{"compound": "ScGeBiTe4", "system": "2D form, +1.5% biaxial strain in its plane", "method": "HSEsol", "calculated lowest direct bandgap [eV]": 1.180, "harmonic mean of the directional hole effective masses [m_e]": 0.505}
{"compound": "tetragonal MgCoSn", "space_group": "P4/nmm, #129", "method": "r2SCAN meta-GGA", "remark": "doubtful", "bulk modulus B0 [GPa]": 71}
{"compound": "In2GaAlP4", "space_group": "R3m", "system": "-0.8% biaxial strain in the (0001) plane", "experimental value": "unstrained Al0.25Ga0.25In0.5P (alloy, F-43m): band gap 2.25 eV (disordered alloy, at direct-indirect crossover composition)", "method": "PBE0", "calculated VBM–CBM gap [eV]": 2.44}
{"compound": "rhombohedral CH6F6N3As", "space_group": "R-3m, #166", "system": "at 3 GPa", "method": "rVV10", "remark": "doubtful: two programs disagree under rVV10", "calculated lowest direct bandgap [eV]": 2.243}
{"compound": "Ta3NbRu2", "space_group": "P1", "method": "r2SCAN+SOC", "remark": "doubtful: the cells may differ in a second way, such as a distortion that only some of them made, so their differences needn't come from the stated change", "mean density of states in a window of roughly ±0.4 eV centred on EF [states/eV per atom]": 0.699}
{"compound": "SrLaCu2Sn12", "space_group": "I4/mmm", "method": "r2SCAN meta-GGA", "E_f [eV per atom]": -0.06}
{"compound": "LiZnCdGaSe4", "space_group": "I-4", "system": "+1.5% biaxial strain in the (110) plane", "method": "PET-OMat-S (machine-learned potential)", "volume per atom [Å³ per atom]": 25.8}
{"compound": "tetragonal CrVAl", "space_group": "I4mm, #107", "method": "r2SCAN meta-GGA", "volume per atom [Å³ per atom]": 13.2}